DFT results

r2SCAN+rVV10 gives the (02$\bar{2}$1) surface of In$_2$Se (indium selenide) (space group P$\bar{3}$m1, No. 164) a vacuum work function of 3.76 eV.
r2SCAN meta-GGA predicts that YNb$_3$Se$_6$ (yttrium niobium selenide) (space group P6$_3$22, No. 182) has a magnetic moment per atom of 0.00 μB per atom.
r2SCAN meta-GGA predicts that Nd$_2$GaIrO$_6$ (neodymium gallium iridium oxide) (space group P2$_1$/c, No. 14) (remark: 4f moments left out) has a magnetic moment per atom of 0.00 μB per atom.
r2SCAN+rVV10 gives Tm2CS (space group R-3m) a shear elastic modulus of 93 GPa and a Young's modulus of elasticity of 224 GPa.
r2SCAN meta-GGA gives LaPdSbO (space group P4/nmm) a mass density of 7.71 g/cc, a ΔE vs. competing phases of 22 meV atom⁻¹, a cohesive energy (E$_{coh}$) of 5.35 eV/atom and a density of states at the Fermi level of 0.43 per eV per atom.
DFT (PBEsol) predicts that IrFeSc$_4$CsTe$_2$ (space group P4/mmm, No. 123) has a surface energy of the most stable facet and termination of 0.16 J/m^2 and a Φ (lowest-energy face, lowest-energy termination) of 1.83 eV.
r2SCAN+U gives Mg$_9$Mo$_3$O$_{16}$ (magnesium molybdenum oxide) (space group P2, No. 3) a volume per atom of 11.1 Å3/atom.
r2SCAN meta-GGA predicts that Ni$_{12}$Zn$_9$Sn$_2$Ge (nickel zinc tin germanide) (space group Cm, No. 8) has a mass density of 9.03 g/cc, a ΔE vs. competing phases of 47 meV atom⁻¹, a cohesive energy (E$_{coh}$) of 3.51 eV/atom and a density of states at the Fermi level of 0.45 per eV per atom.
an optimally tuned hybrid (PBE-based, with a spin-orbit correction) gives CuPS (space group Pbcn, No. 60) a theoretical energy difference ΔE$_g$ between the smallest direct and fundamental band gaps using the optimally tuned (OT) hybrid of 0.19 eV.
r2SCAN meta-GGA predicts that Y$_4$SiTe$_3$ (space group P2/c, No. 13) has a magnetic moment per atom of 0.00 μB per atom.
r2SCAN meta-GGA gives the point defect V$_\text{Se}^{0}$ in ZnPdSe$_2$ (zinc palladium selenide) (space group P4$_2$/mmc, No. 131) (Se-rich limit) a formation energy E$_f$ of 2.96 eV.
DFT (PBEsol) predicts that Ni$_8$TiZr$_7$CAs$_7$ (space group Pm, No. 6) has a shear elastic modulus of 80 GPa and a Young's modulus of elasticity of 207 GPa.
r2SCAN meta-GGA predicts that PdSi2 (space group Pa-3) has a formation energy from the elements of 0.04 eV/atom.
r2SCAN meta-GGA gives Ca$_6$MgO$_7$ (calcium magnesium oxide) (space group R$\bar{3}$m, No. 166) a mass density of 3.41 g/cc and a cohesive energy (E$_{coh}$) of 5.57 eV/atom.
r2SCAN meta-GGA predicts that the (110) surface of Hf-Ni compound Hf$_2$Ni (space group I4/mcm, No. 140) (spin-paired calculation) has a surface energy per unit area of 2.21 J/m^2.
HSE06 hybrid DFT gives NaLiSiB3 (space group R-3m) a theoretical energy gap of 2.00 eV.